First-principles data

Calculations on a free-standing 2D crystal of S1 Te1 W1 with vdW-DF-cx yield an ionization potential (IP) of 5.01 eV.

Calculations on the (0001) surface of Co4Ni3 [P63/m] (4.0 Å film) with DFT-r2SCAN yield a surface energy σ of 2.20 J m-2.

With DFT-r2SCAN, we obtain for Ir substituting for Cu in Cu3Sn [P63/mmc] (1 in 18) a mean density of states in a window of roughly ±0.4 eV centred on EF of 0.298 states/eV per atom.

Calculations on the neutral tungsten vacancy (site 2 of 2) in N4 Nb1 Ti1 W2 [Pmm2] (32-atom supercell, referenced to the pure elements) with r2SCAN+rVV10 (remark: doubtful: it includes the strain energy of another functional's geometry) yield a formation energy of -1.16 eV.

Calculations on the (100) surface of BeZn2Te3 [Imm2] (6.3 Å film) with r2SCAN+rVV10 yield an ionization potential (IP) of 5.56 eV.

With DFT-PBEsol, we obtain for selenium-site phosphorus (next to 1 Ba, 3 Sn and 2 Sr) in Ba1 Se4 Sn2 Sr1 [P2/m] (1 out of 16) an a-axis length of 7.547 angstrom, a lattice constant b of 4.364 angstrom, a cell parameter along the c axis of 7.571 angstrom, a mean dopant-site bond length (CN = 6) of 2.984 angstrom and a volumetric strain based on volume per atom of -0.925 %.

Calculations on Bi4 Cu4 Hf2 O8 S3 Se1 [Amm2] with DFT-r2SCAN yield a mass density of 9.018 g/cm3, an average nearest-neighbor distance ⟨dNN⟩ of 2.300 angstrom, an a-axis length of 5.276 angstrom, a lattice constant b of 5.275 angstrom, a cell parameter along the c axis of 23.16 angstrom and a mean bond length at the Se site for 4-fold coordination of 2.501 angstrom.

With SOGGA, we obtain for copper-site bismuth (site 2 of 2) in Ba1 Cu3 O4 [Cmmm] (1 out of 12) (remark: doubtful: the moment doesn't fit the electron count, so bands are partly filled on this k-mesh) a net spin magnetisation per cell of 1.84 μ_B and a maximum spin magnetic moment on a single atom of 0.361 μ_B.

Calculations on Y5Ge3 [P63/mcm] with rMS-RPBEl yield a mean density of states in a window of roughly ±0.4 eV centred on EF of 0.565 states/eV per atom.

With DFT-HSE06, we obtain for the (100) surface of MnCr2WO8 [Cmmm] (9.5 Å film) (remark: not the ground state) a workfunction of 6.10 eV.

With r2SCAN+rVV10, we obtain for C3 Cr1 Mo1 W1 [P6̄] a mean density of states in a window of roughly ±0.4 eV centred on EF of 0.244 states/eV per atom.

Calculations on F substituting for C in Mo2GaC [R3m] (1 in 7) with DFT-r2SCAN yield a mean density of states in a window of roughly ±0.4 eV centred on EF of 0.527 states/eV per atom.

Calculations on a (110)-oriented Al5 Rh4 Ta1 surface [P4/mmm] (d_slab = 4.2 Å) with DFT-r2SCAN yield an average nearest-neighbor distance ⟨dNN⟩ of 2.527 angstrom, a geometric slab thickness excluding atomic radii of 2.126 angstrom and a minimum interatomic distance of 2.481 angstrom.

With r2SCAN+rVV10, we obtain for Co5 Cu1 Ti4 [P4/mmm] a mean density of states in a window of roughly ±0.2 eV centred on EF of 0.830 states/eV per atom.

With DFT-r2SCAN, we obtain for niobium-site hafnium in Co8 Mo1 Nb2 Ta1 [P4̄m2] (1 out of 4) (remark: doubtful: the cells may be in different spin or electronic states, so their differences needn't come from the stated change) a ΔE_sub of -3.02 eV.

Calculations on a (100)-oriented Ni6 Rh1 W1 surface [I4/mmm] (d_slab = 5.5 Å) with DFT-PBEsol yield a workfunction of 4.97 eV.